formula & symmetry & case & theory & result \\
\hline
Mn$_2$FePd$_9$ & No. 164 & - & PET-OMat-S (machine-learned potential) & shear modulus (VRH average) 57.55 GPa; Hill Young's modulus E$_H$ 153.0 GPa; C11 246.7 GPa; C12 109.8 GPa; C13 91.26 GPa; C33 265.5 GPa \\
BaSr2Zn4 & Immm & - & PET-OMat-S (machine-learned potential) & shear modulus (VRH average) 10.26 GPa; Hill Young's modulus E$_H$ 27.05 GPa; Poisson's ratio ν$_H$ in the Hill approximation 0.319; polycrystalline longitudinal sound velocity 2.958 km/s; polycrystalline transverse sound velocity 1.526 km/s; Debye temperature from elastic wave velocities 162.1 K \\
Ne (neon) & No. 225 & - & PET-MAD-S 1.6+D3(BJ) (machine-learned potential) & shear modulus (VRH average) 1.39 GPa; Hill Young's modulus E$_H$ 3.72 GPa; C11 4.57 GPa; C12 3.66 GPa; C44 2.79 GPa; Poisson's ratio ν$_H$ in the Hill approximation 0.343 \\
CsLaS$_2$ & No. 194 & - & MACE-MPA-0 (machine-learned potential) & shear modulus (VRH average) 20.00 GPa; Hill Young's modulus E$_H$ 50.73 GPa; C11 66.79 GPa; C12 24.45 GPa; C13 20.75 GPa; C33 62.97 GPa \\
Cu$_2$ZnSnO$_4$ & No. 1 & - & SevenNet-0 (machine-learned potential) & shear modulus (VRH average) 28.08 GPa; Hill Young's modulus E$_H$ 78.10 GPa; highest Γ-point phonon frequency of the simulation cell 675.8 cm-1; energy relative to the C2/m ordering 14.05 meV per atom; Poisson's ratio ν$_H$ in the Hill approximation 0.391; polycrystalline longitudinal sound velocity 5.108 km/s \\
Ir7Hg & Fm-3m & on the lattice of Ir7In & PET-OMAD-S (machine-learned potential) & shear modulus (VRH average) 176.4 GPa; Hill Young's modulus E$_H$ 443.0 GPa; C11 481.5 GPa; C12 212.9 GPa; C44 211.7 GPa; Poisson's ratio ν$_H$ in the Hill approximation 0.256 \\
TiPdSi & Pnma & - & DFT-HSE06 & shear modulus (VRH average) 97.67 GPa; Hill Young's modulus E$_H$ 248.8 GPa; Poisson's ratio ν$_H$ in the Hill approximation 0.273; polycrystalline longitudinal sound velocity 6.722 km/s; polycrystalline transverse sound velocity 3.754 km/s; Debye temperature from elastic wave velocities 509.5 K \\
PbTe$_2$ & No. 205 & - & PET-OMat-S (machine-learned potential) & shear modulus (VRH average) 6.02 GPa; Hill Young's modulus E$_H$ 16.90 GPa; C11 40.18 GPa; C12 24.04 GPa; C44 4.94 GPa; Poisson's ratio ν$_H$ in the Hill approximation 0.404 \\